With PET-OMAD-S (machine-learned potential), we obtain for a Pb dopant on a Nb site in MoWNb (#156) (1 of 9 replaced) an energy of substitution of 2.5 eV.
With PBEsol, we obtain for a Cu dopant on a Ni site in NiFeB2 (#119) (25% Cu-doped) a N(E) within ~0.4 eV of E_F of 0.536 states/eV per atom, a spin polarization P close to the Fermi level of -24.72 %, a total magnetic moment per cell of 2.037 μ_B and a max. atomic spin moment m_s of 0.621 μ_B.
Calculations on a neutral Si monovacancy (site 2 of 2) in VSiC2 (#156) (supercell size: 32 atoms, reference: pure elements) with PBE (remark: doubtful: it includes the strain energy of another functional's geometry) yield an E_form of 5.5 eV.
With WC, we obtain for InBPSb (#156) (remark: doubtful: the gap is so narrow that the bands may be inverted) a m_h* (harmonic average over directions) of 0.185 m0.